First-principles data

FeNiB2 (space group Amm2) / DFT-r2SCAN / formation energy: -0.26 eV per atom
WMo2O6 (space group P321) / r2SCAN+U with independent particles and r2SCAN+U's gap, at long wavelengths / independent-particle birefringence Δn in the long-wavelength limit: 0.061 / zero-frequency IPA refractive index n(0): 2.60
Cu3Ta7O19 (space group P63/m), temperature: 300 / Boltzmann equation in r2SCAN+U / mean relative phonon linewidth at 300 K (r2SCAN+U): 20.2 %
(NO)(B2F7) (space group P21) / BSE on r2SCAN / linear dichroism in O K-edge XAS: 15.44 Mb / Bethe-Salpeter exciton binding energy Eb of the first O 1s absorption peak: 8.6 eV
Tc2Os3C (space group P-6m2), (0001) surface / DFT-r2SCAN / γ_surf: 3.19 J m-2
SbAsTe3 (space group C2/m), temperature: 600, bands: hse06, carriers: electrons, doping: 19 / strained cells' levels (r2SCAN, without spin-orbit coupling) / CBM deformation potential E_def: 2.4 eV
Cs2Rb4O (space group I4/mmm) / DFT-r2SCAN / atomic volume: 70.2 Å3/atom
Mn2Al3 (space group P4132), gap: HSE06 / an index that was given by hand (remark: with an index that was given by hand) / mask-induced best-focus difference between two pitches: 7.1 nm / thickness for OD 3 at 193 nm: 40 nm / contrast for dense lines and spaces on the mask: 93.1 % / n_film(193 nm): 1.90 / optical constant k of the film at 193 nm: 2.64
Bi2Ti2O7 (bismuth pyrotitanate) (space group I-42d) / DFT-r2SCAN / ρ_calc: 7.36 g cm⁻³ / energy above the lowest-energy combination of other phases: 25 meV atom⁻¹ / cohesive energy per atom: 5.48 eV per atom
Pb3GeTe3S (space group R3m), temperature: 300 / r2SCAN+rVV10 / lattice contribution to the thermal conductivity at 300 K, maximized over direction (Boltzmann equation, r2SCAN functional): 1.26 W m-1 K-1 / isotope-pure κph at T = 300 K, averaged over directions (BTE, r2SCAN): 1.20 W m-1 K-1 / proportion of heat-carrying phonon scattering due to four-phonon interactions in an r2SCAN BTE calculation at 300 K: 15.6 % / thermal-conductivity-weighted median phonon mean free path at 300 K from r2SCAN BTE calculations: 6.3 nm / r2SCAN-BTE κl ∥ a at 300 K: 1.15 W m-1 K-1 / κ_lat,b (300 K, BTE, r2SCAN): 1.15 W m-1 K-1
Nb6V3O11 (space group Cm) / r2SCAN+U / modulus of rigidity (G): 115 GPa / modulus of elasticity: 288 GPa
TiTa4N6 (space group P6322), (11-21) surface / DFT-r2SCAN / γ_surf: 2.52 J m-2
Ba3SrNiO5 (space group P4/nmm) / r2SCAN+U / wavenumber of the softest optical phonon: 34 1/cm
BaAu5 (space group P6/mmm) / DFT-PBEsol / bulk modulus B0: 106 GPa
B4O3N2 (space group P1) / DFT-HSE06 / theoretical E_gap: 6.17 eV
NdCrMnB6 (space group Imm2) / DFT-r2SCAN (remark: 4f moments left out) / total magnetic moment per atom: 0.00 μB/atom
ordered Sr0.5Ca0.5NiH3(221) surface (space group Fm-3m), no spin / DFT-r2SCAN / work function Φ: 2.44 eV
Cd2ZnBe7Te10 (space group P1) / DFT-HSE06 / theoretical E_gap: 2.84 eV
Sc3CuAl7Ge(010) surface (space group Pmmm) / DFT-r2SCAN / γ_surf: 1.33 J m-2
LiMgGa (space group P4/nmm) / DFT-r2SCAN / ρ_calc: 3.05 g cm⁻³ / energy above the lowest-energy combination of other phases: 115 meV atom⁻¹ / cohesive energy per atom: 2.20 eV per atom / Fermi-level density of states: 0.37 per eV per atom
Sc3InO6 (space group Pcca) / DFT-r2SCAN / formation energy: -3.34 eV per atom
NaCa2 (space group P-3m1) / DFT-r2SCAN / modulus of rigidity (G): 7 GPa / modulus of elasticity: 18 GPa
YZr2N3(01-16) surface (space group P-3m1) / DFT-PBEsol / γ_surf: 1.37 J m-2
CuCoVO4(OH) (space group P212121) / DFT-r2SCAN / ρ_calc: 4.55 g cm⁻³ / energy above the lowest-energy combination of other phases: 49 meV atom⁻¹ / cohesive energy per atom: 4.90 eV per atom